Within rev-vdW-DF2, the reaction RhCl(PF3)2* → Rh(PF3)2* + Cl* on Rh(111) precovered with 11.4 Al per nm² (1.57 nm² cell) (remark: the surface itself rearranges; counts from the reactant's rearranged layer; the top may be too high, as its layer is in a higher form than the reactant's; the search may have missed a lower arrangement of the layer) is found to have a Rh-Cl distance in the transition state (breaking bond) of 3.10 Å, a magnitude of the transition state's imaginary frequency (rigid slab) of 56 cm-1, a net Bader charge on the adsorbate in the transition state of -2.29 e and a zero-point correction to the forward barrier of -0.01 eV.